Q: What does RPBE give for a neutral As interstitial in zinc-blende GaAs in F-43m (32-atom cell) (remark: doubtful)?
A: The net spin magnetization integrated over the cell is 0.926 μ_B.

Q: What does HSE06@PBE give for the (10-10) facet of Ga5AlN6 in P31m (9.5 Å slab)?
A: The ionization energy is 6.74 eV.

Q: What does MACE-MPA-0 (machine-learned potential) give for the (010) surface of HfZrTiN3 in Imm2 (4.5 Å film)?
A: The surface energy is 1.36 J/m².

Q: What does PBE+D3(BJ) give for a (001)-cut slab of Cu (roughly 7 Å in thickness, outermost Cu sites occupied by Sb)?
A: The density of electronic states g(E) within roughly 0.2 eV on either side of the Fermi level is 0.291 states/eV per atom.